{"formula": "orthorhombic Cu2 Li1 S3 Se1 Ta1", "sg": "No. 44", "xc": "DFT (PBEsol)", "volume [Å³ per atom]": 22.7}
{"formula": "orthorhombic Ge2 Ni2 Ti1 Zr1", "sg": "No. 31", "xc": "DFT (PBEsol)", "remark": "doubtful: the average over energy may be far from the value at the Fermi level itself, and can even change the other way", "density of states within about 0.4 eV of the Fermi level [states/eV per atom]": 0.520}
{"formula": "orthorhombic Au1 Sn2 Sr1", "sg": "No. 63", "xc": "MS-PBEl", "density of states within about 0.2 eV of the Fermi level [states/eV per atom]": 0.341}
{"formula": "cubic double perovskite strontium aluminum niobate", "xc": "SevenNet-l3i5 (machine-learned potential)", "longitudinal speed of sound in a polycrystal [km/s]": 7.396, "transverse speed of sound in a polycrystal [km/s]": 4.171, "elastic Debye temperature [K]": 599.4}
{"formula": "MgTiHgGa", "sg": "Pmmm", "xc": "DFT-LDA", "formation energy [eV per atom]": -0.31}
{"formula": "rhombohedral Ba2 Ga2 Mn1 O6", "sg": "No. 166", "case": "P = 5 GPa", "xc": "PBEsol+SOC", "largest spin moment on one atom [μB]": 2.793, "largest orbital moment on one atom, in size [μB]": 0.018}
{"formula": "Pb3Hg2S4Te", "sg": "R3m", "xc": "DFT-LDA", "density of states within about 0.2 eV of the Fermi level [states/eV per atom]": 0.117}
{"formula": "tetragonal As3 Ga1 In3 P1", "sg": "No. 123", "case": "(001) plane strained biaxially by +2.4%", "xc": "HSE06 hybrid DFT", "density of states within about 0.2 eV of the Fermi level [states/eV per atom]": 0.443}
{"formula": "tetragonal Fe4 Si3 Ti1", "sg": "No. 123", "case": "(001) plane strained biaxially by +1%", "xc": "DFT (PBEsol)", "density of states within about 0.2 eV of the Fermi level [states/eV per atom]": 0.257, "energy relative to the unstrained cell [meV/atom]": 3.269, "mean in-plane stress, positive in tension [GPa]": 5.099}
{"formula": "rhombohedral Cd3 S2 Sn2 Te3", "sg": "No. 160", "case": "using the Mg₃Sn₂S₂Te₃ cell parameters", "xc": "r2SCAN meta-GGA", "density of states within about 0.2 eV of the Fermi level [states/eV per atom]": 0.170}
{"formula": "rhombohedral As1 Cd1 Ga1 Se1", "sg": "No. 160", "xc": "PET-OMat-S (machine-learned potential)", "shear modulus (Hill average) [GPa]": 24.73, "Young's modulus (Hill average) [GPa]": 63.59, "elastic constant C11 [GPa]": 82.94, "elastic constant C12 [GPa]": 30.32, "elastic constant C13 [GPa]": 29.29, "elastic constant C33 [GPa]": 103.5}
{"formula": "tetragonal C4 Co1 Li1 O4", "sg": "No. 119", "xc": "DD-PBE0", "calculated band gap [eV]": 5.58}
{"formula": "tetragonal Ba2 Ge1 O6 Ti1", "sg": "No. 123", "xc": "DFT (PBEsol)", "mean electron effective mass [electron masses]": 0.39}
{"formula": "tetragonal Li4 O4 Rh1", "sg": "No. 87", "xc": "SevenNet-l3i5 (machine-learned potential)", "bulk modulus [GPa]": 55}
{"formula": "Mg6S2SeTe3", "sg": "P3m1", "xc": "HSE06 hybrid DFT", "calculated band gap [eV]": 2.38}
{"formula": "rhombohedral Mo2 N3 Ta1", "sg": "No. 155", "xc": "r2SCAN meta-GGA", "bulk modulus [GPa]": 363}